* bare Pt(111), reaction Hf(NMe2)4 → Hf(NMe2)3* + NMe2* (Hf(NMe2)4 = tetrakis(dimethylamido)hafnium) at a full inhibitor layer of acetic acid (bound by AcOH → C2H3O2* + ½ H2; 7.2 per nm²), 1.67 nm² cell, gas at 10 Pa: transition-state theory on r²SCAN+rVV10 (remark: not checked against measurements; a surface atom is drawn up, over an unknown barrier; from a constrained structure, not a true saddle; the final products' energy is unknown; the inhibitors move aside, over an unknown barrier; with estimated vibrations) log10(r_net / s⁻¹) per site at 150 °C, competing reactions neglected -33.0, log10(r_net / s⁻¹) per site at 250 °C, competing reactions neglected -28.1, log10(r_net / s⁻¹) per site at 350 °C, competing reactions neglected -24.8
* Ru(0001) (clean surface), reaction MoOCl4 → MoCl4* + O*, in-plane cell area 1.01 nm²: r²SCAN+rVV10 Mo–O separation at the saddle point for the bond that breaks 2.71 Å, lower bound on ν_imag of the transition state 49 cm-1
* native oxide of molybdenum, modeled as amorphous MoO3 with 4.1 OH per nm², reaction O-H* + MoCl5 → O-MoCl4* + HCl at a full inhibitor layer of acetic acid (bound by AcOH + OH* → C2H3O2* + H2O; 4.1 per nm²), less one molecule per cell,, in-plane cell area 1.46 nm²: r²SCAN+rVV10 (remark: not checked against measurements; a structure isn't fully relaxed; from a constrained structure, not a true saddle; one patch of a glass that a learned potential made; the products lie above the transition state; the reference layer relaxed to a lower form) transition-state energy referenced to the reactants at infinite separation -0.56 eV, shift of the transition-state energy by the inhibitor, inhibited less uninhibited surface, each at its best site -0.27 eV
* Mo(cht)(CO)3-dosed a-TiO2, 4.1 OH/nm², i.e. O-H* + Mo(cht)(CO)3 → O-Mo(CO)3(cht·H)*, H2 adsorbed, in-plane cell area 1.46 nm²: HSE06-D3(BJ)//r²SCAN+rVV10 (remark: not checked against measurements; one patch of a glass that a learned potential made) molecular adsorption energy (negative if bound) -0.13 eV